amorphous In-Ga mixed oxide with a molar In-to-Ga ratio of 1:5, Ga atom (bonded to 4 O; to 5 O without the defect; 2.20 Å from the defect) at an O vacancy holding one H (charge +1; as H on metal; the missing O was bonded to 4 Ga; nearest metals Ga at 1.9 Å, Ga at 2.2 Å, Ga at 2.3 Å, Ga at 2.5 Å and Ga at 3.3 Å) by DFT (r2SCAN) (remark: not checked against measurements; a learned potential made the glass; without the cell's charged background, about 0.2 eV higher per unit of positive charge; with the core hole its sign may differ) => Ga 1s BE shift (initial state only) vs. mean Ga BE of the defect-free film 0.21 eV, ΔE_B(Ga 1s, initial state) with respect to the same site in the defect-free cell 0.53 eV
amorphous In-Ga-Zn oxide (In:Ga:Zn = 1:4:1), Ga atom (bonded to 5 O; 3.66 Å from the defect) at interstitial H (charge +1; as a hydroxyl; nearest metals Zn at 2.4 Å, In at 2.7 Å, In at 2.8 Å, Zn at 2.9 Å and Ga at 3.2 Å) by DFT (r2SCAN) (remark: not checked against measurements; a learned potential made the glass; without the cell's charged background, about 0.2 eV higher per unit of positive charge; with the core hole its sign may differ) => Ga 1s BE shift (initial state only) vs. mean Ga BE of the defect-free film -0.63 eV, ΔE_B(Ga 1s, initial state) with respect to the same site in the defect-free cell 0.06 eV
amorphous InGaZnO_x (In/Ga/Zn molar ratio 2/3/1), Ga atom (bonded to 4 O; 3.48 Å from the defect) at an O vacancy holding two H (charge 0; as two H on metals; the missing O was bonded to 2 In and 2 Ga; nearest metals Ga at 2.2 Å, In at 2.3 Å, In at 2.4 Å, Ga at 2.5 Å and In at 3.4 Å) by DFT (r2SCAN) (remark: not checked against measurements; a learned potential made the glass; with the core hole its sign may differ) => Ga 1s BE shift (initial state only) vs. mean Ga BE of the defect-free film -0.03 eV, ΔE_B(Ga 1s, initial state) with respect to the same site in the defect-free cell -0.14 eV
amorphous Ga-Zn mixed oxide with a molar Ga-to-Zn ratio of 2:1, Ga atom (bonded to 3 O; to 4 O without the defect; 1.51 Å from the defect) at an O vacancy (charge 0; the missing O was bonded to 2 Ga and 1 Zn; nearest metals Ga at 1.5 Å, Ga at 1.6 Å, Zn at 1.6 Å, Zn at 3.7 Å and Ga at 3.8 Å) by DFT (r2SCAN) (remark: not checked against measurements; a learned potential made the glass; with the core hole its sign may differ) => Ga 1s BE shift (initial state only) vs. mean Ga BE of the defect-free film 0.31 eV, ΔE_B(Ga 1s, initial state) with respect to the same site in the defect-free cell 0.62 eV